Calculated properties

1. amorphous multicomponent oxide with In, Ga and Zn cations in a mole ratio of 5:1:3, O atom (bonded to 3 In and 1 Zn at 2.02 to 2.24 Å), quenched sample no. 4, free of defects: HSE06 on r2SCAN geometries (remark: such values missed their lab check; a learned potential made the glass) quadrupole coupling C_Q of ¹⁷O 1.53 MHz
2. densified a-SiO2, one Xe atom, in the ring of 9 Si and 9 O forming one cell's limiting constriction, whose centre lies 1.64 Å from the nearest atom of the undistorted network, shortest contact 2.68 Å for Xe···O: r2SCAN+rVV10 (remark: the glass is a bond-switching model) length of the hop over the barrier 6.3 Å, largest net move of an atom of the glass in the hop over the barrier 0.8 Å, barrier of that single hop from its shallower side (at coarser settings) 1.91 eV, barrier of that single hop from its deeper side (at coarser settings) 3.63 eV